crystal & symmetry & case & method & result \\
\hline
IrSb3 & Im-3 & - & PBEsol & G_H 64.15 GPa; Young's modulus E in the Hill approximation 161.0 GPa; elastic tensor component C11 215.1 GPa; elastic tensor component C12 56.62 GPa; elastic tensor component C44 55.67 GPa \\
tetragonal ordered In₀.₅Al₀.₅Sb & P4̄m2, #115 & +2% biaxial strain in the (110) plane, other dimensions held & revTPSS & reciprocal of the direction-averaged inverse hole effective mass 0.070 mₑ; total energy per atom referenced to zero strain 7.509 meV per atom; ⟨σ_∥⟩ (tension positive) 1.929 GPa \\
MoReTe₄ & - & two-dimensional (2D) nanosheet & LDA & near-Fermi-level density of states (DOS, window half-width ≈ 0.2 eV) 0.365 states/eV per atom \\
orthorhombic TiWO₅ & Amm2, #38 & - & LDA & near-Fermi-level density of states (DOS, window half-width ≈ 0.2 eV) 0.092 states/eV per atom \\